Task: estimate the r²SCAN+rVV10 result for KAg2IBr8 (space group P-1).
Answer: nearest neighbours (Ag–Br) 2.63 Å, nearest neighbours (I–Br) 2.71 Å and nearest neighbours (K–Br) 3.07 Å

Q: What does r2SCAN give for La2CoSi2 (space group C2/m)?
A: The plasma frequency is 0.89 eV, the rms Fermi velocity is 1.54 ×10⁵ m/s, the resistivity times mean free path is 103 ×10⁻¹⁶ Ω m², the lowest plasma frequency is 0.73 eV, the highest plasma frequency is 1.11 eV and the resistivity times mean free path along best axis is 72.6 ×10⁻¹⁶ Ω m².

Experiment gives BP (F-43m) a bulk modulus of 170 GPa (zincblende).
Q: What does r2SCAN give for zinc-blende BP (space group F-43m)?
A: The gap slope with pressure is -8.4 meV/GPa, the calculated gap slope with log volume is 1.43 eV, the calculated least direct gap slope with log volume is -1.49 eV and the hydrostatic bulk modulus is 169 GPa.

Task: estimate the r2SCAN result for Rb2Mg3CdF12 (space group R-3m).
Answer: volume 16 Å³ per atom

Q: What does r2SCAN give for Sr7Al3N2 (space group Cmmm)?
A: The volume is 29 Å³ per atom.

Q: What does r²SCAN+U give for K2Cu3P4O12F4 (space group P2_1/c)?
A: The Curie Weiss temperature is -9.4 K.

Q: What does r²SCAN+rVV10 shifted to the HSE06 gap give for Hg3HfSe2Cl6 (space group P21/c)?
A: The refractive index at 589 nm (nearly perpendicular to the bc plane) is 2.20, the refractive index at 589 nm (at 8° from c) is 2.31 and the refractive index at 589 nm (along b) is 2.33.

Task: estimate the r²SCAN+U result for SrCo3(CO3)4 (space group R3).
Answer: elastic constant (C15) 0.4 GPa

Task: estimate the r2SCAN result for ω-Nb.
Answer: electrons per atom (filled shells, Nb 4d) 4.2 and band centre from the Fermi level (filled shells, Nb 4d) -1.88 eV

Q: What does r²SCAN+rVV10 give for FeIn2Te3Se (space group P1)?
A: The sizes of spin moments (with spin-orbit coupling, Fe) is 3.29 μB.

Task: estimate the r2SCAN result for Y4Rh3Zn (space group P4/mmm).
Answer: states at the Fermi level 0.58 per eV per atom

Task: estimate the r2SCAN result for Ba2Ag5CmS6 (space group C2/m).
Answer: electron mass (along b) 0.49 m_e, electron mass (at 16° from [10−1]) 0.59 m_e and electron mass (at 21° from the normal to the ab plane) 1.7 m_e

Q: What does HSE06 give for Rb2MnSnBr6 (space group Fm-3m)?
A: The calculated least direct gap is 2.79 eV and the calculated band gap with spin-orbit coupling is 2.66 eV.

Task: estimate the r2SCAN result for Sc2CuGa9 (space group P4/mmm).
Answer: electrons per atom (filled shells, Ga 4p) 2.1 and band centre from the Fermi level (filled shells, Ga 4p) -4.28 eV

Task: estimate the r2SCAN result for Gd3AlS6 (space group Cmc21).
Answer: largest spin moment within a sphere 6.97 μB, mean spin splitting in the top 1 eV of filled states 0.009 eV, mean spin splitting in the bottom 1 eV of empty states 0.004 eV and best other order less best altermagnet 0.0 meV per magnetic atom

Q: What does r2SCAN give for Pd8Cu2In (space group C2/m)?
A: The interband ε2 (0.5 eV) is 80, the interband ε2 (0.75 eV) is 64, the interband ε2 (1 eV) is 48, the interband ε2 (1.25 eV) is 35, the interband ε2 (1.5 eV) is 27 and the interband ε2 (2 eV) is 18.

Task: estimate the r2SCAN result for YSc2PdO (space group P4/mmm).
Answer: magnetisation 0.087 T and spin polarisation at Fermi level 1 %

Task: estimate the HSE06 result for PdAu6Sn (space group Amm2).
Answer: calculated band gap 0.0 eV

Q: What does r2SCAN give for MnNi5Pt2 (space group Pbam)?
A: The sizes of spin moments (with spin-orbit coupling, Mn) is 3.73 μB, the sizes of spin moments (with spin-orbit coupling, Ni) is 0.86 μB, the sizes of spin moments (with spin-orbit coupling, Pt) is 0.33 μB and the net spin moment (with spin-orbit coupling) is 8.35 μB per formula unit.

Task: estimate the r2SCAN result for FeNi2Rh3 (space group Cmmm).
Answer: plasma frequency 5.55 eV, rms Fermi velocity 4.30 ×10⁵ m/s, resistivity times mean free path 8.63 ×10⁻¹⁶ Ω m², lowest plasma frequency 5.14 eV, highest plasma frequency 5.97 eV and resistivity times mean free path along best axis 6.98 ×10⁻¹⁶ Ω m²

Task: estimate the HSE06 result for BiSF (space group P6_3mc).
Answer: calculated band gap 2.4 eV

Task: estimate the r²SCAN+rVV10 result for GaZr4Se8 (space group R-3m).
Answer: mean Bader charge (Ga) 0.74 e, mean Bader charge (Zr) 1.95 e and mean Bader charge (Se) -1.06 e

Task: estimate the r2SCAN result for Hf4CoNiP2 (space group Pm).
Answer: volume 16 Å³ per atom

Task: estimate the r²SCAN+rVV10 result for Ga2CrS4 (space group P-1).
Answer: hole density of states mass 5.1 m_e, effective density of valence states at 300 K 2.9e+20 per cm³ and distance to the next valence band of its spin 1.23 eV